| Crystal | Symmetry | Case | Theory | Remark | Result |
|---|---|---|---|---|---|
| cubic Au | Fm-3m, no. 225 | coherent (111) twin boundary, under 2% compressive biaxial strain in the plane | DFT-r2SCAN | rough | normal displacement across the fault (positive for expansion) 0.01 angstrom |
| amorphous TiO2 surface with an OH density of 4.1 nm⁻² | - | tricarbonyl(trimethylenemethane)ruthenium adsorbed on a full inhibitor layer of pyridine (bound by pyridine + H* → C5H6N*; 1.4 per nm²), 1.46 nm² cell, gas at 10 Pa | transition-state theory on optB88-vdW//r²SCAN+rVV10 | not checked against measurements; one patch of a glass that a learned potential made; the reference layer relaxed to a lower form; with estimated vibrations | log10 of the equilibrium site occupancy (fraction of sites) by the intact molecule at 250 °C, neglecting reactions -6.1 |
| titanium-doped ZrO2 in the polar Pca2_1 phase, Ti on 3.12% of cation sites | - | stress-free, one quasi-random Zr31TiO64 cell | r²SCAN+rVV10 | - | mean Bader charge on Ti atoms 2.35 e; mean Bader charge on Zr atoms 2.69 e; mean Bader charge on O atoms -1.34 e |
| gaseous Ru(CO)2(NH3) | - | name: amminedicarbonylruthenium | ωB97X-D3(BJ) | - | Hirshfeld charge on Ru 0.11 e; lowest sum of C and O Hirshfeld charges within one carbonyl ligand -0.19 e; most positive Hirshfeld charge on a single CO ligand -0.17 e; Hirshfeld charge on the NH3 ligand 0.25 e |
| surface reaction Cp_ad → cyclo[CCHCHCHCH]_ad + H_ad on HfN(100) terminated by Hf and N | - | - | RPBE//rev-vdW-DF2 | not checked against measurements; the program warned about an electronic state | reaction energy E_rxn, non-interacting separate adsorbates 0.30 eV |
| Heusler ScPd2In | Fm-3m | r2SCAN structure | PBEsol + Boltzmann transport with a constant mean free path | the same calculation in r2SCAN missed its lab check; the lattice has imaginary phonons at 295 K in one or more functionals | ordinary low-field Hall coefficient RH at 295 K (negative for electrons) 1.01 ×10⁻¹⁰ m³/C |
| Ga-substituted wurtzite Al0.67Sc0.33N (16.7% cation-site substitution) | - | (0001) film at -3% biaxial strain, one quasi-random Al24Sc16Ga8N48 cell | r²SCAN+rVV10 | - | mean Z*⊥(Al), perpendicular to c 2.63 e; mean transverse (Born) effective charge Z*T of Al for displacement and polarization along c 2.70 e; mean Z*⊥(Sc), perpendicular to c 3.06 e; mean transverse (Born) effective charge Z*T of Sc for displacement and polarization along c 3.17 e; mean Z*⊥(Ga), perpendicular to c 2.62 e; mean transverse (Born) effective charge Z*T of Ga for displacement and polarization along c 2.82 e |
| interstitial Cu in amorphous Ru80P20 | - | relaxed from the largest voids, mean over sites | RPBE on r²SCAN geometries | not checked against measurements; a learned potential made the glass; other atoms move most in some hops | E_sol at the saddle point of the easiest hop, referenced to bulk Cu 1.79 eV |
| SiCH2CHCH2 adspecies on the Si termination of NiSi2(111) | - | - | RPBE//rev-vdW-DF2 | the same calculation in rev-vdW-DF2 missed its lab check | formation energy E_f with respect to gaseous CH4, SiH4 and H2 3.30 eV |
| CO2 on the hydroxylated (111) surface of cubic bixbyite Y2O3, 3.1 bridging OH nm⁻² | - | coverage 0.52 per nm², intact | ωB97M-V//r²SCAN+rVV10 | not checked against measurements | ΔE_ads (negative means binding) -1.79 eV |
| vacuum-separated HfO2 (101) slab containing 5 cation planes and constructed from the tetragonal structure (space group P42/nmc) | - | indexed on a 3.6 × 3.6 × 5.2 Å cell, with 4 H2O taken up on each face per 45 Å² cell | r²SCAN on r²SCAN+rVV10 geometries | not checked against measurements; it may have no barrier to the lower form; only metastable | energy with respect to the bulk monoclinic (P21/c) phase and isolated H2O at 0 K 42.9 meV per cation |
| diamond-cubic Ge | Fd-3m | Ir on Ge's site, net spin 0 μB at charge +1 and 1 μB at charge 0 | HISS | such values missed their lab check | E_rel (q = +1, from the q = 0 geometry) 0.14 eV; electron–phonon coupling strength (Huang–Rhys factor) in charge state +1, from the geometry of charge state 0 12; effective vibrational quantum ħΩ at charge +1 along the generalized coordinate Q between charge states +1 and 0 12 meV; E_rel (q = 0, from the q = +1 geometry) 0.12 eV; electron–phonon coupling strength (Huang–Rhys factor) in charge state 0, from the geometry of charge state +1 10; effective vibrational quantum ħΩ at charge 0 along the generalized coordinate Q between charge states +1 and 0 12 meV |
| reaction acac* → CH3C(CH)O* + CH3CO* on Ir(111) | - | acac: acetylacetonate | r²SCAN+rVV10//rev-vdW-DF2 | not checked against measurements | reaction energy E_rxn, non-interacting separate adsorbates -0.80 eV |
| cubic MgO | Fm-3m, no. 225 | substitutional lithium impurity at the magnesium site adjacent to an oxygen-site vacancy, in its lowest form at each charge | DD-r²SCAN | not checked against measurements | charge-state transition level (+/0) referenced to the VBM 4.28 eV; pressure coefficient of ε(+1/0) − EV -11 meV/GPa; rate of change with pressure of EC − ET for the (+1/0) level 76 meV/GPa |
| gaseous Co(MeCp)(C4H6) | - | C4H6: butadiene | PBE0-D3(BJ) | - | molecular dipole 1.08 D; HOMO energy level -5.68 eV; computed frontier orbital energy gap 5.33 eV; zero-point energy (ZPE) 528.9 kJ/mol; standard molar entropy S°_m(298 K) 415 J/(mol K); strongest IR band position (harmonic) 837 cm^-1 |
| CO adsorbed on Si(100)-(2×1), with one F on each dimer atom | - | coverage 0.85 per nm², intact | r²SCAN+rVV10 | at best metastable, as a reacted form is lower in r2SCAN+rVV10 | d_min(C_ads···F_surf), nonbonded 2.90 angstrom; largest change in C-O bond length on adsorption -0.003 angstrom |